First-principles data

Within DFT (LDA), NiIrCo₂ (F222) (remark: doubtful: it includes the strain energy of another functional's geometry) is found to have an energy of mixing from IrCo and NiCo in the I41/amd structure of 58.59 meV/atom.